NbCoSi [Pnma], r2SCAN structure, axes b < a < c by LAK => G/A (ballistic) across (111) 0.184 ×10¹⁵ S/m²
bcc Ta by r2SCAN + spin-orbit coupling (remark: not checked against measurements) => G/A (ballistic) across (001) 1.76 ×10¹⁵ S/m², G/A (ballistic) across (110) 1.70 ×10¹⁵ S/m², G/A (ballistic) across (111) 1.70 ×10¹⁵ S/m², average Sharvin conductance per unit area over all plane orientations 1.72 ×10¹⁵ S/m²
hexagonal Ag2Ba [P6/mmm, No. 191], geometry optimized at the r²SCAN level by DFT-r2SCAN => G/A (ballistic) across (0001) 0.227 ×10¹⁵ S/m², G/A (ballistic) across (10-10) 0.348 ×10¹⁵ S/m², G/A (ballistic) across (11-20) 0.350 ×10¹⁵ S/m², G/A (ballistic) across (10-11) 0.325 ×10¹⁵ S/m²
tetragonal Pd2LaSb2 [P4/nmm, No. 129], geometry optimized at the r²SCAN level by LAK => G/A (ballistic) across (001) 0.264 ×10¹⁵ S/m², G/A (ballistic) across (100) 0.389 ×10¹⁵ S/m², G/A (ballistic) across (110) 0.374 ×10¹⁵ S/m², G/A (ballistic) across (101) 0.382 ×10¹⁵ S/m², G/A (ballistic) across (111) 0.369 ×10¹⁵ S/m²
tetragonal BePd2 [I4/mmm, No. 139], geometry optimized at the r²SCAN level by LAK => G/A (ballistic) across (001) 0.754 ×10¹⁵ S/m², G/A (ballistic) across (100) 0.842 ×10¹⁵ S/m², G/A (ballistic) across (110) 0.832 ×10¹⁵ S/m², G/A (ballistic) across (101) 0.820 ×10¹⁵ S/m², G/A (ballistic) across (111) 0.836 ×10¹⁵ S/m²
D022 Ni3Ta [I4/mmm, No. 139], geometry optimized at the r²SCAN level by LAK => G/A (ballistic) across (001) 0.545 ×10¹⁵ S/m², G/A (ballistic) across (100) 0.519 ×10¹⁵ S/m², G/A (ballistic) across (110) 0.565 ×10¹⁵ S/m², G/A (ballistic) across (101) 0.531 ×10¹⁵ S/m², G/A (ballistic) across (111) 0.568 ×10¹⁵ S/m²
cubic Ir3Ge7 [Im-3m, No. 229], geometry optimized at the r²SCAN level by DFT-PBEsol => G/A (ballistic) across (001) 0.0877 ×10¹⁵ S/m², G/A (ballistic) across (110) 0.0851 ×10¹⁵ S/m², G/A (ballistic) across (111) 0.0857 ×10¹⁵ S/m²
Pt5Ga3 [Cmmm], r2SCAN structure, axes c < a < b by DFT-HSE06 (remark: the lattice has imaginary phonons at 295 K in one or more functionals) => G/A (ballistic) across (111) 0.524 ×10¹⁵ S/m²
cubic Ni2LiSi [Fm-3m, No. 225], geometry optimized at the r²SCAN level by DFT-PBEsol => G/A (ballistic) across (001) 1.16 ×10¹⁵ S/m², G/A (ballistic) across (110) 1.19 ×10¹⁵ S/m², G/A (ballistic) across (111) 1.23 ×10¹⁵ S/m²
SrGa2H2 [P-3m1], r2SCAN structure by DFT-HSE06 (remark: its Fermi surface is small, so slight doping could change this greatly) => G/A (ballistic) across (0001) 0.0242 ×10¹⁵ S/m², G/A (ballistic) across (10-10) 0.0285 ×10¹⁵ S/m², G/A (ballistic) across (11-20) 0.0283 ×10¹⁵ S/m², G/A (ballistic) across (10-11) 0.0269 ×10¹⁵ S/m²
hexagonal SnAgLu [P-62m, No. 189], geometry optimized at the r²SCAN level by DFT-PBEsol => G/A (ballistic) across (0001) 0.152 ×10¹⁵ S/m², G/A (ballistic) across (10-10) 0.0894 ×10¹⁵ S/m², G/A (ballistic) across (11-20) 0.0872 ×10¹⁵ S/m², G/A (ballistic) across (10-11) 0.139 ×10¹⁵ S/m²
cubic PtBaP [P213, No. 198], geometry optimized at the r²SCAN level by DFT-r2SCAN => G/A (ballistic) across (001) 0.136 ×10¹⁵ S/m², G/A (ballistic) across (110) 0.138 ×10¹⁵ S/m², G/A (ballistic) across (111) 0.139 ×10¹⁵ S/m²
ZrAu3 [Pmmn], with the a axis shorter than b by LAK (remark: not checked against measurements) => G/A (ballistic) across (111) 0.517 ×10¹⁵ S/m², average Sharvin conductance per unit area over all plane orientations 0.539 ×10¹⁵ S/m²
orthorhombic Al3Pd5 [Pbam, No. 55], r2SCAN cell and atomic positions, with b > a > c by r2SCAN + spin-orbit coupling => G/A (ballistic) across (001) 0.462 ×10¹⁵ S/m², G/A (ballistic) across (100) 0.394 ×10¹⁵ S/m², G/A (ballistic) across (010) 0.413 ×10¹⁵ S/m², G/A (ballistic) across (110) 0.395 ×10¹⁵ S/m², G/A (ballistic) across (101) 0.431 ×10¹⁵ S/m², G/A (ballistic) across (011) 0.465 ×10¹⁵ S/m²
cubic InCu4Ca [F-43m, No. 216] by RPBE (remark: not checked against measurements) => G/A (ballistic) across (001) 0.599 ×10¹⁵ S/m², G/A (ballistic) across (110) 0.645 ×10¹⁵ S/m², G/A (ballistic) across (111) 0.636 ×10¹⁵ S/m², average Sharvin conductance per unit area over all plane orientations 0.627 ×10¹⁵ S/m²
hexagonal SnPt2Y [P63/mmc, No. 194], geometry optimized at the r²SCAN level by DFT-PBEsol => G/A (ballistic) across (0001) 0.363 ×10¹⁵ S/m², G/A (ballistic) across (10-10) 0.589 ×10¹⁵ S/m², G/A (ballistic) across (11-20) 0.571 ×10¹⁵ S/m², G/A (ballistic) across (10-11) 0.562 ×10¹⁵ S/m²